{"formula": "Hf(NH2)F3* fragmentation step giving HfF3* + NH2* on a HfN(100) slab with an Hf/N mixed termination", "xc": "rev-vdW-DF2", "remark": "this method missed its lab check", "activation barrier from the adsorbed reactant [eV]": 1.21}